First-principles data

## a-SiO2 (4.1 OH/nm²), reaction O-H* + Si(NCO)4 → O-Si(NCO)3* + HNCO at a full inhibitor layer of (dimethylamino)trimethylsilane (bound by SiMe3(NMe2) + H* → SiC3H9* + C2H7N; 2.8 per nm²), 1.45 nm² cell
optB88-vdW//r²SCAN+rVV10 results
remark: not checked against measurements; one patch of a glass that a learned potential made; the slab has a lower form
transition-state energy relative to the separated reactants: 1.74 eV
energy barrier with respect to the adsorbed state: 2.71 eV
inhibitor-induced shift in transition-state energy (inhibited minus uninhibited surface, each at its best site): 1.55 eV
reaction energy before product desorption, relative to the separated reactants: -0.25 eV
reaction energy including product desorption, relative to the separated reactants: 0.21 eV

## dimerized Si(100)-(2×1) slab bearing one OH per dimer along one side of the row and one H per dimer along the other, MoCl5 adsorbed, 1.18 nm² cell, gas at 10 Pa
transition-state theory on rev-vdW-DF2//r²SCAN+rVV10 results
remark: not checked against measurements; a lower, reacted state exists; includes a surface proton's move
log10 θ_mol,eq (fractional, non-reactive) at 250 °C: -0.5